Computed values

* bare W(110) versus amorphous Si3N4 with 4.3 NH2 and 4.3 NH per nm², initial uptake of bis(cyclopentadienyl)dimethylhafnium after the inhibitor (dimethylamino)trimethylsilane (100 Pa; a full layer wherever it stays), precursor gas at 10 Pa: transition-state theory on rev-vdW-DF2//r2SCAN+rVV10 (no better than guessing on published processes) (remark: this method missed its lab check on sticking probabilities; first steps on ideal surfaces, not a film's selectivity; one patch of a glass that a learned potential made; the slab has a lower form; this approach missed its lab check on selectivity; uptake on W(110) is rough) log10 of the relative uptake rate on W(110) versus Si3N4 at 150 °C -13.0, log10 of the relative uptake rate on W(110) versus Si3N4 at 250 °C -11.6